With r2SCAN meta-GGA, we obtain for diffusion of interstitial He in alpha-calcium difluoride (path: the lowest for long-range travel, charge 0) (remark: not checked against measurements) a migration barrier at a hydrostatic volume change of -1.5% of 1.606 eV, a migration barrier at a hydrostatic volume change of +1.5% of 1.501 eV, a migration barrier at -2% biaxial strain in the (001) plane in the most favourable orientation of 1.623 eV, a migration barrier at -1% strain under uniaxial stress along [110] in the most favourable orientation of 1.557 eV and a migration barrier at +1% strain under uniaxial stress along [110] in the most favourable orientation of 1.529 eV.